{"compound": "initially bare rutile SnO2(110) surface at HF coverage of 0.8 nm⁻²", "system": "1.29 nm² surface cell", "method": "r2SCAN+rVV10", "remark": "from a provisional projection; sensitive to the slab's thickness", "mean ICOHP of the intact back bonds to O before the modification (surface Sn bonded to 1 F of the added atoms) [eV]": -5.00, "mean ICOHP of the intact back bonds to O after the modification (surface Sn bonded to 1 F of the added atoms) [eV]": -4.47}
{"compound": "initially bare amorphous Al2O3, after replacing 2.7 O per nm² by S", "system": "1.11 nm² cell", "method": "r2SCAN+rVV10", "remark": "a rebuilt layer, which a real surface needn't reach; from a provisional projection; one patch of a glass that a learned potential made", "mean ICOHP of the intact back bonds to O before the modification (surface Al bonded to 1 S of the added atoms) [eV]": -5.65, "mean ICOHP of the intact back bonds to O after the modification (surface Al bonded to 1 S of the added atoms) [eV]": -5.54}
{"compound": "hydroxylated monoclinic ZrO2(001) surface bearing 7.5 bridging OH/nm², after 0.9 OH/nm² were substituted by Cl", "system": "1.07 nm² surface cell", "method": "r2SCAN+rVV10", "remark": "from a provisional projection", "mean ICOHP of the intact back bonds to O before the modification (surface Zr bonded to 1 Cl of the added atoms) [eV]": -4.35, "mean ICOHP of the intact back bonds to O after the modification (surface Zr bonded to 1 Cl of the added atoms) [eV]": -4.46}
{"compound": "SrO-terminated (001) face of tetragonal SrTiO3, bare to begin with, after each of 7.4 O per nm² is replaced by 2 Cl", "system": "1.21 nm² surface cell", "method": "r2SCAN+rVV10", "remark": "a rebuilt layer, which a real surface needn't reach; from a provisional projection", "mean ICOHP of the intact back bonds to O before the modification (surface Ti bonded to 1 Cl of the added atoms) [eV]": -4.44, "mean ICOHP of the intact back bonds to O after the modification (surface Ti bonded to 1 Cl of the added atoms) [eV]": -4.75}